DFT results

crystal	theory	interface separation energy [J/m²]	minimum interfacial distance [Å]	Φ(film) − Φ(substrate) [eV]
cubic NiMnSb(100) on a cubic TiC(100) substrate	r2SCAN+rVV10	2.74	1.85	-0.534